First-principles data

HSE06 run on C dangling bond (backed by three C, a C on a Si site of the top layer) with added NH2 near the interface of SiO2 on the polar faces of 4H-SiC (model 4), depth 1.1 Å in the 4H-SiC, SiO2 on Si-face (0001), interface 1 (remark: one site in one model; the defect moves or rebonds away from this site; its depth differs with its charge; this method missed its lab check) finished: isotropic C-13 hyperfine coupling of the atom with the most spin (charge state +1) = 87.8 MHz